DFT results

r2SCAN+rVV10 gives PdAsSe3 in P21/m a product of resistivity and electron mean free path along the least favourable axis of 25.1 ×10⁻¹⁶ Ω m².
HSE06 gives Mg3Mo2O8(OH)2 in P21/c, no. 14 a theoretical bandgap of 5.65 eV.
r²SCAN gives Sc5Ni2In4 in Pbam, no. 55 a Sc 3d partial density of states at the Fermi level per eV per Sc atom of 0.61, a Ni 3d partial density of states at the Fermi level per eV per Ni atom of 0.23, an In 5s partial density of states at the Fermi level per eV per In atom of 0.022 and an In 5p partial density of states at the Fermi level per eV per In atom of 0.26.
r2SCAN+rVV10 shifted to the HSE06 gap gives Cs2PdI3Br in Amm2, no. 38 a n (E ∥ a, λ = 589 nm) of 1.74, an index of refraction along b at a wavelength of 589 nm of 2.17 and a n (E ∥ c, λ = 589 nm) of 2.10.